DFT results

Calculations on a two-dimensional crystal of molybdenum(IV) selenide with DFT (PBE) yield a mean 2D Young's modulus of 101.4 N/m.
Calculations on a sheet of Si with MACE-MPA-0 (machine-learned potential) yield a mean 2D Young's modulus of 23.70 N/m.
With DFT (PBEsol), we obtain for a two-dimensional crystal of LuInAsCl a mean 2D Young's modulus of 55.39 N/m.
With PET-OMat-S (machine-learned potential), we obtain for a two-dimensional crystal of tungsten(IV) telluride a mean 2D Young's modulus of 79.77 N/m.
With DFT (PBE), we obtain for a two-dimensional crystal of MoSSe a mean 2D Young's modulus of 100.5 N/m.
Calculations on a two-dimensional crystal of stannous selenide with DFT-LDA yield a mean 2D Young's modulus of 40.77 N/m.
With DFT (PBEsol), we obtain for a two-dimensional crystal of dicesium selenide a mean 2D Young's modulus of 8.04 N/m.
With CHGNet 0.3.0 (machine-learned potential), we obtain for a two-dimensional crystal of potassium fluoride a mean 2D Young's modulus of 24.91 N/m.
With DFT-LDA, we obtain for a two-dimensional crystal of diantimony tritelluride a mean 2D Young's modulus of 63.32 N/m.
Calculations on a two-dimensional crystal of indium(II) sulfide with MACE-MPA-0+D3(BJ) (machine-learned potential) yield a mean 2D Young's modulus of 60.40 N/m.
Calculations on a two-dimensional crystal of GST-124 with r2SCAN meta-GGA yield a mean 2D Young's modulus of 92.76 N/m.
With r2SCAN meta-GGA, we obtain for a two-dimensional crystal of AsNbSe4 a mean 2D Young's modulus of 45.37 N/m.
With PET-OMAD-S (machine-learned potential), we obtain for a two-dimensional crystal of indium(II) selenide a mean 2D Young's modulus of 45.07 N/m.
With SevenNet-l3i5 (machine-learned potential), we obtain for a two-dimensional crystal of tungsten(IV) oxide a mean 2D Young's modulus of 51.94 N/m.
With DFT (PBEsol), we obtain for a two-dimensional crystal of elemental antimony a mean 2D Young's modulus of 39.94 N/m.
With DFT (PBE), we obtain for a two-dimensional crystal of SnBi2Te4 a mean 2D Young's modulus of 70.75 N/m.
Calculations on a two-dimensional crystal of cadmium diiodide with PET-OMat-S (machine-learned potential) yield a mean 2D Young's modulus of 18.91 N/m.
With PBE+D3, we obtain for a two-dimensional crystal of diantimony trisulfide a mean 2D Young's modulus of 71.88 N/m.
With revPBE, we obtain for a two-dimensional crystal of molybdenum(IV) oxide a mean 2D Young's modulus of 200.3 N/m.
Calculations on a sheet of CaCl2 with r2SCAN meta-GGA yield a mean 2D Young's modulus of 25.67 N/m.
Calculations on a sheet of HgSnS2 with DFT (PBE) yield a mean 2D Young's modulus of 25.19 N/m.
With PET-MAD-S 1.6 (machine-learned potential), we obtain for a sheet of HfS2 a mean 2D Young's modulus of 72.06 N/m.
Calculations on a sheet of In2TeSe with r2SCAN meta-GGA yield a mean 2D Young's modulus of 48.41 N/m.
With rev-vdW-DF2, we obtain for a two-dimensional crystal of GeBi2SeTe3 a mean 2D Young's modulus of 67.10 N/m.
With DFT (PBEsol), we obtain for a sheet of Bi2Te3 a mean 2D Young's modulus of 52.30 N/m.
Calculations on a two-dimensional crystal of germanium(II) telluride with PW91 yield a mean 2D Young's modulus of 40.89 N/m.
Calculations on a sheet of GeSSe with DFT-LDA yield a mean 2D Young's modulus of 54.95 N/m.
Calculations on a two-dimensional crystal of Bi2Te2S with DFT (PBE) yield a mean 2D Young's modulus of 51.23 N/m.
Calculations on a sheet of TiS3 with DFT (PBEsol) yield a mean 2D Young's modulus of 92.17 N/m.
Calculations on a sheet of MoSeTe with r2SCAN meta-GGA yield a mean 2D Young's modulus of 95.73 N/m.
Calculations on a two-dimensional crystal of ordered In0.5Ga0.5Te with DFT (PBEsol) yield a mean 2D Young's modulus of 49.05 N/m.
With PET-OMat-S (machine-learned potential), we obtain for a sheet of ScSbSeTe2 a mean 2D Young's modulus of 58.84 N/m.